crystal & space group & theory & inverse range of the screening [Å⁻¹] \\
\hline
LiAlTe2 & I-42d & a fit to the RPA's screening (on r2SCAN's bands) & 1.11 \\
Zn$_{3}$Se$_{2}$S & Cc & a fit to the RPA's screening (on r2SCAN's bands) & 1.24 \\
ZrSnO$_{4}$ & Cmmm & a fit to the RPA's screening (on r2SCAN's bands) & 1.43 \\
Rb$_{3}$GeTe$_{3}$ & C2/c & a fit to the RPA's screening (on r2SCAN's bands) & 1.09 \\
In$_{3}$AsTeSe$_{2}$ & Cm & a fit to the RPA's screening (on r2SCAN's bands) & 1.14 \\
YIn$_{3}$S$_{6}$ & P2$_{1}$/m & a fit to the RPA's screening (on r2SCAN's bands) & 1.29 \\
olivine-type LiScSiO$_{4}$ & - & a fit to the RPA's screening (on r2SCAN's bands) & 1.42 \\
LiBeBO$_{3}$ & P-1 & a fit to the RPA's screening (on r2SCAN's bands) & 1.47 \\